Formula & Space group & System & Functional & Remark & ΔE$_{b}$ for electron capture, q = +2 (classical, from potential energy curves along the configuration coordinate) [eV] & ΔE$_{b}$ for e⁻ capture (Marcus), initial charge state +2 [eV] \\
\hline
monoclinic hafnia & No. 14 & H–F defect pair (H$_\text{i}$–F$_\text{O}$), on the O site with 3 Hf neighbours at a mean 2.08 Å, net spin 0 μB at charge +2 and 1 μB at charge +1 & HSE06 & one charge is never the lowest (negative U); the pair isn't bound at some charges; from an extrapolated curve; such barriers missed their lab check, and real ones can be far lower & 0.07 & 0.08 \\